Calculated properties

With HSE06-D3(BJ)//r²SCAN+rVV10, we obtain for the reaction SbH3(g) → SbH2* + H* (dissociative adsorption; SbH2 goes to the Al atom and H to the As atom) at two bonded surface atoms (bare Al and bare As) on bare AlAs(110) (lateral cell size 1.36 nm²) (remark: not checked against measurements) an adsorption energy before reaction (negative if bound) of -1.01 eV, a reaction energy (from the separated reactants to the product) of -0.62 eV and a reaction energy (from the separated reactants to the product, at the best site found) of -1.36 eV. Calculations on the reaction O-SiH3* + iPrOH → O-SiH2(OiPr)* + H2 (co-reactant's ligand exchange; following O-H* + SiH3(NiPr2) → O-SiH3* + HNiPr2; the grafted Si is bonded to one O of the surface) on (101) face of α-cristobalite (SiO₂) bearing 4.9 single silanols (≡Si–OH) per square nanometre (lateral cell size 1.63 nm²) with HSE06-D3(BJ)//r²SCAN+rVV10 (remark: not checked against measurements) yield an adsorption energy before reaction (negative if bound) of -0.89 eV, a reaction energy (from the separated reactants to the separated products) of -1.31 eV, a reaction energy (from the separated reactants to the adsorbed products, before desorption) of -1.38 eV and a desorption energy of the gaseous product of 0.07 eV. Calculations on the etch step (*Si)(*SiH)2Si(OH) + HF(g) → (*SiH)2SiF(OH) + *SiH (HF breaking the Si-Si back bond) on hydrogen-terminated silicon (110) with one Si-H bond per top-layer atom (1.25 nm² slab model) with r²SCAN+rVV10 (remark: not checked against measurements) yield an adsorption energy before reaction (negative if bound) of -0.45 eV and a reaction energy (from the separated reactants to the product) of -0.96 eV. With ωB97M-V//r²SCAN+rVV10, we obtain for the ligand transfer F* + B(OCH3)3 → OCH3* + BF(OCH3)2, which hands OCH3 to a top Zn atom (originally bonded to 4 F and 1 O) on fluorinated wz-ZnO(101̄0), 11.9 F nm⁻² (A = 1.34 nm² per surface cell) (remark: not checked against measurements; the surface is metastable, as it has a lower form) an adsorption energy before reaction (negative if bound) of -1.48 eV, a reaction energy (from the separated reactants to the separated products) of -0.22 eV, a reaction energy (from the separated reactants to the adsorbed products, before desorption) of -0.63 eV and a desorption energy of the gaseous product of 0.41 eV. Calculations on the reaction Ga(CH3)3(g) + NH2* → NH(Ga(CH3)2)* + CH4(g) (exchange with a surface group; the two bonds swap partners) at a surface Ga atom on otherwise clean GaN(101̄0) surface (H bonded to a neighbouring N, A = 1.32 nm² per cell) with HSE06-D3(BJ)//r²SCAN+rVV10 (remark: not checked against measurements) yield an adsorption energy before reaction (negative if bound) of -1.76 eV, a reaction energy (from the separated reactants to the separated products) of -1.56 eV, a reaction energy (from the separated reactants to the adsorbed products, before desorption) of -1.93 eV and a desorption energy of the gaseous product of 0.36 eV. Calculations on the reaction BCl3 → BCl2* + Cl* (dissociative adsorption) on Pt(111) clean surface (lateral cell area of 1.07 nm²) with RPBE//r²SCAN+rVV10 (remark: not checked against measurements; its electronic state is in doubt) yield an adsorption energy before reaction (negative if bound) of 0.38 eV, a reaction energy (from the separated reactants to the product) of 0.24 eV and a reaction energy (from the separated reactants to the product, at the best site found) of 0.06 eV. With HSE06-D3(BJ)//r²SCAN+rVV10, we obtain for the reaction H2 → H* + H* (dissociative adsorption) on clean (1̄11) face of m-HfO₂ (lateral cell size 1.31 nm²) (remark: not checked against measurements) an adsorption energy before reaction (negative if bound) of -0.21 eV, a reaction energy (from the separated reactants to the product) of 0.08 eV and a reaction energy (from the separated reactants to the product, at the best site found) of -0.02 eV. With r²SCAN+rVV10, we obtain for the etch step (*Ge)3GeH + N2O(g) → (*Ge)2GeH-O-*Ge + N2(g) (N2O inserting O into the Ge-Ge back bond) on hydrogen-terminated germanium (111) with one Ge-H bond per top-layer atom (1.25 nm² slab model) (remark: not checked against measurements) an adsorption energy before reaction (negative if bound) of -0.15 eV, a reaction energy (from the separated reactants to the separated products) of -2.14 eV, a reaction energy (from the separated reactants to the adsorbed products, before desorption) of -2.23 eV and a desorption energy of the gaseous product of 0.09 eV. With RPBE//r²SCAN+rVV10, we obtain for the ligand transfer F* + Si(CH3)3(NMe2) → NMe2* + SiF(CH3)3, which hands NMe2 to a top Al atom (originally bonded to 2 O and 2 F) on a-Al₂O₃ with an areal fluorine density of 7.2×10¹⁴ cm⁻² (A = 1.11 nm² per surface cell) (remark: not checked against measurements; one patch of a glass that a learned potential made; the surface is metastable, as it has a lower form) an adsorption energy before reaction (negative if bound) of -0.09 eV, a reaction energy (from the separated reactants to the separated products) of 0.09 eV, a reaction energy (from the separated reactants to the adsorbed products, before desorption) of 0.55 eV and a desorption energy of the gaseous product of -0.46 eV. Calculations on the etch step (*C)3SiH + H2O2(g) → (*C)2SiH(OH) + *C(OH) (H2O2 breaking the Si-C back bond) on 4H-SiC(0001), with one H on each top Si atom (0.98 nm² cell) with HSE06-D3(BJ)//r²SCAN+rVV10 (remark: not checked against measurements; on the hexagonally stacked one of this polytype's two terraces) yield an adsorption energy before reaction (negative if bound) of -0.17 eV. Calculations on the ligand transfer F* + SiHCl3 → Cl* + SiHFCl2, which hands Cl to a top Li atom (originally bonded to 5 F) on (100) surface of LiF (A = 1.18 nm² per surface cell) with RPBE//r²SCAN+rVV10 (remark: not checked against measurements) yield an adsorption energy before reaction (negative if bound) of 0.24 eV, a reaction energy (from the separated reactants to the separated products) of 0.02 eV, a reaction energy (from the separated reactants to the adsorbed products, before desorption) of 0.19 eV and a desorption energy of the gaseous product of -0.17 eV. With RPBE//r²SCAN+rVV10, we obtain for the reaction GaCH3(g) + NH2* → NH(GaH(CH3))* (insertion in a surface bond) at a surface In atom on otherwise H-terminated InN(0001) (H adatoms at 0.75 per surface atom, one of them on an adjacent In, 1.30 nm² cell) (remark: not checked against measurements; its electronic state is in doubt; the path was followed in a higher electronic state; the surface has already gained unpaired spins; the surface rearranged as it relaxed) an adsorption energy before reaction (negative if bound) of -1.69 eV.